Calculated properties

r2SCAN+rVV10 predicts that a freestanding HfO2 membrane with (011) faces and 8 cation layers, derived from the polar oIII polymorph (Pca2_1) (polar axis along c, 1×2 cell, OH⁻ added to the positive face and H⁺ to the negative face, 3 of each per 74 Å² cell) (remark: not checked against measurements; includes the effect of the field from its faces' net charge; it may have no barrier to the lower form; only metastable) has an E_rel with respect to the lowest minimum located for this film of 17 meV per cation.